Calculated properties

| Formula | System | Functional | Remark | Ru 3d5/2 core-level binding energy relative to EF (calibrated against one experimental peak) [eV] |
|---|---|---|---|---|
| clean RuAl(110) | surface Ru atom (bonded to 6 Al and 4 Ru, and to 3 C of the adsorbate; 0.3 Å above the adsorbate-free surface's top heavy atom) beside reacted thiophene (rearranged), adsorption density 1.00 nm⁻² | r2SCAN ΔSCF on r2SCAN+rVV10 geometries | its lab check passed, but had no case like this; its calibration, in a metal, may not carry over; other products may be lower | 279.23 |